Calculated properties

ordered Rb0.4K0.6Cl (C2/m), +1.2% isotropic strain within the (010) plane / PBEsol / longest distance from Rb to its first shell of neighbours: 3.397 Å / strain normal to the (010) plane: -0.954 %